Ga₃AlP₂As₂ (No. 6)
functional: DFT-PBEsol
m_e*: 0.12 m_0

Hf₂SnS₂Se₄ (No. 156)
functional: DFT-PBEsol
calculated max. energy gap near E_F: 0.262 eV
calculated HOMO-LUMO gap: 0.262 eV

Pd₆AuIn₈(0001) slab (No. 148), 11.0 Å thick layer
functional: DFT-PBEsol
remark: doubtful
electronic DOS in a window of about ±0.2 eV centered on the Fermi energy: 0.367 states/eV per atom

Ba2Hf3O8 (C2/m), (110) surface, 11.4 Å film
functional: DFT-HSE06
calculated bandgap: 4.8 eV

Sn₃Ge₄C(112̄0) slab (No. 156), 4.0 Å thick layer
functional: DFT-PBEsol
electronic DOS in a window of about ±0.2 eV centered on the Fermi energy: 0.431 states/eV per atom

Nb₈SnAu₃C₄ (No. 44)
functional: DFT-PBEsol
electronic DOS in a window of about ±0.4 eV centered on the Fermi energy: 0.453 states/eV per atom
maximum zone-centre vibrational frequency of the computational cell: 674.0 cm⁻¹
ΔH_mix relative to Nb₂AuC (P63/mmc) and Nb₂SnC (P63/mmc): -26.41 meV atom⁻¹

Ca4Cu3AgTe4F4 (I-42m)
functional: DFT-PBEsol
E_f: -1.9 eV atom⁻¹

Ca₃InNSb₂ (No. 71), neutral vacant In site, 35-atom simulation cell, with respect to the elemental phases
functional: DFT-r2SCAN
energy of formation: 2.1 eV

AgCu3 (Imma), (001) surface, 14.8 Å film
functional: DFT-PBEsol
γ_surf: 1.2 J m-2

Ca₂Mg₂CuSe₅ (No. 44)
functional: DFT-r2SCAN
electronic DOS in a window of about ±0.4 eV centered on the Fermi energy: 0.382 states/eV per atom

RbMgIrCl₆ (No. 149)
functional: r2SCAN+SOC
remark: doubtful: it includes the strain energy of another functional's geometry
E_f: -1.6 eV atom⁻¹

ScZrSi (No. 189), neutral antisite Sc on the Si sublattice (next to 6 Sc and 3 Zr), supercell size: 27 atoms
functional: DFT-HSE06
electronic DOS in a window of about ±0.4 eV centered on the Fermi energy: 0.704 states/eV per atom

Fe3Al2Ge (P63/mmc), Ru substituting for Fe, 1 in 18
functional: MS-PBEl
remark: doubtful: it includes the strain energy of another functional's geometry
energy of substitution: 0.0 eV

Ca₃Zn₂Ga(110) slab (No. 123), 10.2 Å thick layer
functional: DFT-r2SCAN
mean nearest-neighbor separation: 3.030 Å
distance between the top and bottom atomic planes of the slab: 8.044 Å
minimum distance between any two atoms: 2.991 Å

LiNi₂P₂ (No. 139), substitutional Mg impurity at the Li site, 1 out of 5
functional: r2SCAN+SOC
energy of substitution: 0.2 eV

InBi₄Se₇ (No. 164), neutral In self-interstitial, 36-atom simulation cell, with respect to the elemental phases
functional: r2SCAN+SOC
remark: doubtful: it includes the strain energy of another functional's geometry
energy of formation: 0.5 eV

La₂PtSn₂(010) slab (No. 12), 9.3 Å thick layer
functional: BEEF-vdW
remark: doubtful: it includes the strain energy of another functional's geometry
γ_surf: 1.1 J m-2

NiAsS (No. 198), neutral vacant S site, supercell size: 24 atoms
functional: DFT-r2SCAN
mean radial displacement of the defect's first coordination shell (positive outward): -0.025 Å
maximum host-atom displacement: 0.339 Å

TaMn₂S₆ (No. 12)
functional: v2-sregTM
remark: doubtful: the k-mesh, or the interpolation on it, may be too coarse
magnetization M: 0.6 Bohr magnetons per atom

Sr₂PdIn₂, film with its surfaces parallel to the (001) planes, with a thickness of about 11 Å, orientation given in the ordered crystal's own axes
functional: DFT-PBEsol
work function Φ: 3.2 eV

SrI₂(010) slab (No. 61), 15.2 Å thick layer
functional: DFT-HSE06
electron affinity χ: 2.6 eV

Fe₄PtNi, film with its surfaces parallel to the (110) planes, about 8 Å thick, orientation given in the ordered crystal's axes, with ruthenium in place of the outermost iron
functional: DFT-r2SCAN
electronic DOS in a window of about ±0.2 eV centered on the Fermi energy: 0.915 states/eV per atom
spin polarisation near the Fermi level: -17.12 %
maximum spin magnetic moment on a single atom: 3.106 μ_B

Fr2TlTaO4 (Imm2), neutral Tl vacancy, 32-atom cell, from the pure elements
functional: DFT (LDA)
remark: doubtful: it includes the strain energy of another functional's geometry
energy of formation: 1.8 eV

CuAu-ordered CuAlSe2 (P-4m2), Zn substituting for Cu, 1 in 8
functional: r2SCAN+rVV10
calculated max. energy gap near E_F: 1.288 eV
calculated HOMO-LUMO gap: 0.000 eV
measured: undoped CuAlSe2 (I-42d): band gap = 2.6 eV